{"compound": "ordered Zn0.5Cd0.5O", "space_group": "P-4m2", "method": "PBE0", "remark": "doubtful: it includes the strain energy of another functional's geometry", "energy of mixing from CdO and ZnO in the F-43m structure [meV/atom]": 26.54}
{"compound": "ordered Zn0.25Cd0.75O", "space_group": "P-43m", "method": "DFT-LDA", "remark": "doubtful: it includes the strain energy of another functional's geometry", "energy of mixing from CdO and ZnO in the F-43m structure [meV/atom]": 11.20}